DFT results

reaction Ru(C6H6)(chd)* + O* → Ru(C6H6)* + cyclo[CH(O)CH2CH2CHCHCH]* on Ru(0001) precovered with 7.5 O per nm², 1.59 nm² cell, chd: 1,3-cyclohexadiene | harmonic transition-state theory on r2SCAN+rVV10//rev-vdW-DF2 (remark: the same calculation in rev-vdW-DF2 missed its lab check on clean surfaces' barriers; only an estimate, as no saddle converged; may be too fast, as any rise to the separated fragments isn't counted) | log10 of the forward rate constant in s⁻¹ at 200 °C, per site at unit coverages: -37.9 | log10 of the forward rate constant in s⁻¹ at 300 °C, per site at unit coverages: -29.1 | log10 of the forward rate constant in s⁻¹ at 400 °C, per site at unit coverages: -23.0
(CH3)3CNH* → (CH3)3CN* + H* on Mo(111) | harmonic transition-state theory on rev-vdW-DF2 (remark: this method missed its lab check on barriers) | log10 k_f(200 °C) in s⁻¹: 5.5 | log10 k_f(300 °C) in s⁻¹: 6.9 | log10 k_f(400 °C) in s⁻¹: 8.0 | log10(k_rev/s⁻¹) at 300 °C, per site at unit coverages: 3.8